First-principles data

Br$_2$S (P3$_1$)
functional: r2SCAN+D4
formation energy per atom: 0.08 eV atom⁻¹

CsH$_2$Na (I$\bar{4}$2d)
functional: r2SCAN meta-GGA
magnetic moment per atom: 0.00 Bohr magnetons per atom